compound  space group  system  method  remark  net moment [μB/atom]  measured
L10 FePd  -  (110)-oriented surface, 5.7 Å film  BLYP  -  1.71  -
Co2Pd  Immm  (001) surface, 11.9 Å film  DFT (PBEsol)  -  1.33  -
Fe<sub>2</sub>PtNi  #47  (110)-oriented surface, 4.3 Å film  WC  -  1.77  -
Fe14CoPd  Pm-3m  -  LAK  -  2.51  -
Heusler Ru<sub>2</sub>FeSn  -  -  DFT (PBEsol)  -  1.03  saturation moment per atom 0.825 μB (Heusler, 77 K, in a field of 7 kOe)
Ti<sub>2</sub>CrN<sub>3</sub>  #71  -  DFT (PBE)  -  0.33  -
L12 Fe<sub>3</sub>Pt  #221  -  DFT (PBE)  -  2.13  saturation moment per atom 2.2 μB (Cu3Au (L1_2) type, ordered, extrapolated to 0 K, magnetization)
VO2  -  (100) film, about 11 Å thick, with S for the outermost O  DFT-LDA  doubtful: the cells may be in different spin or electronic states, so their differences needn't come from the stated change  0.21  -
bcc Fe  Im-3m  (111) surface, 5.6 Å film  DFT (PBEsol)  doubtful  2.61  -
CrPtTe<sub>4</sub>  #164  (10-10)-oriented surface, 13.7 Å film  DFT (PBE)  -  0.44  -
L12 Fe<sub>3</sub>Pd  -  (111)-oriented surface, 4.3 Å film  r2SCAN meta-GGA  -  2.41  -
AgTiGe  -  (10-10) thin film, about 12 Å thick (on the ordered crystal's own axes), with Pd for the outermost Ag  r2SCAN meta-GGA  -  0.25  -
NiCu  #129  (110)-oriented surface, 3.5 Å film  DFT (PBEsol)  doubtful  0.27  -
Cu2Sb-type MnAlGe  #129  -  DFT (PBE)  -  0.61  saturation moment per atom 0.567 μB (Cu2Sb type)
PtGe  -  (010) thin film, about 7 Å thick, with Co for the outermost Pt  DFT (PBEsol)  -  0.07  -
Rh  -  (111) thin film, about 11 Å thick, with Ni for the outermost Rh  DFT (PBEsol)  -  0.27  -
MnSb  #194  -  DFT (PBE)  -  1.54  saturation moment per atom 1.75 μB
Fe<sub>2</sub>CoNi  #123  (110)-oriented surface, 8.2 Å film  DFT (PBE)  -  2.00  -
gupeiite (Fe<sub>3</sub>Si)  -  -  DFT-LDA  -  1.15  saturation moment per atom 1.15 μB (D0_3, polycrystal, 300 K, MPMS magnetometry)
TiAl<sub>2</sub>GaO<sub>6</sub>  #146  -  DFT (PBEsol)  -  0.10  -
IrCoAl<sub>2</sub>  -  (110) thin film, about 8 Å thick, with Ni for the outermost Al  DFT (PBEsol)  -  0.47  -
MnSn2  I4/mcm  (101) surface, 4.1 Å film  DFT-LDA  -  0.89  -
MnFeCo  #42  (100)-oriented surface, 5.5 Å film  DFT (PBE)  -  2.20  -
B2 CoTi  -  (110)-oriented surface, 8.4 Å film  DFT (PBE)  -  0.11  -